First-principles data

PBEsol run on SrPbTi2O6 in P4/mmm (remark: doubtful) finished: hole mass (harmonic mean over directions) = 1.374 m_e
LDA run on wurtzite-derived zinc silicon nitride, at a pressure of 5 GPa (remark: doubtful) finished: hole mass (harmonic mean over directions) = 1.117 m_e